Na2Pd(NO3)4 in P21/c by r2SCAN -> effective mass m_n* for electrons 2° away from the a axis 41 m₀
Ra2YO3Cl in P4/nmm by r2SCAN -> effective mass of conduction electrons within the a–b plane 0.39 m₀, electron effective mass along [001] 1.3 m₀
monoclinic C12H23NO4 in #9 by r2SCAN+rVV10 -> electron mass 2° off the c-axis 3.0 m₀, electron mass in a direction 2° away from the perpendicular to the b–c plane 26 m₀, b-axis electron effective mass 36 m₀
CsB3O3F2(OH)2 in P21/c by r2SCAN -> electron mass 6° off the c-axis 0.52 m₀, b-axis electron effective mass 0.58 m₀, electron mass in a direction 6° away from the perpendicular to the b–c plane 0.65 m₀